1. amorphous InGaZnO4 (cooled at 3 K/ps), O atom (bonded to 2 In and 2 Ga; 3.95 Å from the defect) at interstitial H (charge +1; as a hydroxyl; nearest metals Ga at 2.5 Å, Ga at 2.5 Å, In at 2.7 Å, In at 2.7 Å and In at 3.0 Å): HSE06 on r²SCAN geometries (remark: such values missed their lab check; a learned potential made the glass) quadrupole coupling C_Q of ¹⁷O 4.12 MHz
2. amorphous 1:2:1 indium-gallium-zinc oxide, O atom (bonded to 1 In, 1 Ga and 1 Zn; 2.81 Å from the defect) at an O vacancy holding one H (charge -1; as H on metal; the missing O was bonded to 1 In, 2 Ga and 1 Zn; nearest metals Zn at 1.8 Å, In at 2.2 Å, Ga at 2.4 Å, Ga at 3.1 Å and Zn at 3.4 Å): r²SCAN (remark: such values missed their lab check; a learned potential made the glass; it may ionize in a larger cell; metals trap two of the electrons, and in HSE06 such forms are almost never as stable as charge +1) quadrupole coupling C_Q of ¹⁷O 5.17 MHz, field-gradient asymmetry η 0.40